{"formula": "gaseous Ni(CH3NC(CH3)NCH2)(Me-amd)", "case": "Me-amd: N,N'-dimethylacetamidinate", "xc": "ωB97X-D3(BJ)", "remark": "spin-contaminated", "dipole moment [D]": 2.96}